{"formula": "CsRb5Te3", "sg": "Pnma", "xc": "HSEsol", "ΔE_f [eV atom⁻¹]": -1.09}
{"formula": "Be19N12S", "sg": "P6_3/mmc, No. 194", "xc": "r²SCAN", "ΔE_f [eV atom⁻¹]": -1.02}
{"formula": "CuGe2O5", "sg": "I4/mcm, No. 140", "xc": "r²SCAN", "ΔE_f [eV atom⁻¹]": -1.38}
{"formula": "RhZn3As3", "sg": "P1, No. 1", "xc": "r²SCAN+rVV10", "ΔE_f [eV atom⁻¹]": -0.27}
{"formula": "Ni3Fe2SnO8", "sg": "P2/m, No. 10", "xc": "r²SCAN+U", "ΔE_f [eV atom⁻¹]": -1.49}
{"formula": "MoO2F2", "sg": "Pmn2_1, No. 31", "case": "no spin", "xc": "r²SCAN+rVV10", "ΔE_f [eV atom⁻¹]": -2.39, "lab value": "MoO2F2 (phase not stated): formation enthalpy -1200 kJ/mol (298 K)"}
{"formula": "orthorhombic BaCO3", "sg": "Pnma, No. 62", "xc": "r²SCAN", "ΔE_f [eV atom⁻¹]": -2.43, "lab value": "formation enthalpy -1216.3 kJ/mol (witherite, 298 K)"}
{"formula": "Mg5Zn2NiTe8", "sg": "Imm2, No. 44", "xc": "r²SCAN", "ΔE_f [eV atom⁻¹]": -0.76}
{"formula": "HfNiSi", "sg": "Pnma, No. 62", "xc": "r²SCAN", "ΔE_f [eV atom⁻¹]": -0.91}
{"formula": "Sr2Au2SbAs", "sg": "Pmmn, No. 59", "xc": "r²SCAN+rVV10", "ΔE_f [eV atom⁻¹]": -1.02}
{"formula": "Ga5Si", "sg": "P-1, No. 2", "xc": "r²SCAN", "ΔE_f [eV atom⁻¹]": 0.03}
{"formula": "HfSbPS6", "sg": "P-1, No. 2", "xc": "r²SCAN+rVV10", "ΔE_f [eV atom⁻¹]": -0.77}
{"formula": "Sn3O5Te", "sg": "P2_1, No. 4", "xc": "r²SCAN+rVV10", "ΔE_f [eV atom⁻¹]": -1.63}
{"formula": "Cs4GeSi3", "sg": "P-43n, No. 218", "xc": "r²SCAN", "ΔE_f [eV atom⁻¹]": -0.20}
{"formula": "Y2ZnRuO6", "sg": "P212121", "xc": "r²SCAN", "ΔE_f [eV atom⁻¹]": -2.60}
{"formula": "RbNdTa2O6", "sg": "P-1", "xc": "r²SCAN", "ΔE_f [eV atom⁻¹]": -2.96}
{"formula": "Ca3PaHf3TaO14", "sg": "R-3m, No. 166", "xc": "r²SCAN", "ΔE_f [eV atom⁻¹]": -3.64}
{"formula": "CdZnSn2Sb4", "sg": "P3m1", "xc": "r²SCAN+rVV10", "ΔE_f [eV atom⁻¹]": 0.06}
{"formula": "ScSbS3", "sg": "Pnma, No. 62", "xc": "r²SCAN+rVV10", "ΔE_f [eV atom⁻¹]": -1.16}
{"formula": "Sc6MnNi", "sg": "Imm2, No. 44", "xc": "r²SCAN", "ΔE_f [eV atom⁻¹]": -0.13}
{"formula": "Ag3GaSnO5", "sg": "P21/c", "xc": "r²SCAN+rVV10", "ΔE_f [eV atom⁻¹]": -1.18}
{"formula": "Sr8ScAl3Ru4O24", "sg": "Pm-3m, No. 221", "xc": "r²SCAN+U", "ΔE_f [eV atom⁻¹]": -2.64}
{"formula": "MgCoSb6", "sg": "P-3m1", "xc": "r²SCAN+rVV10", "ΔE_f [eV atom⁻¹]": 0.04}
{"formula": "Be6C2O3", "sg": "P1, No. 1", "case": "no spin", "xc": "r²SCAN", "ΔE_f [eV atom⁻¹]": -1.20}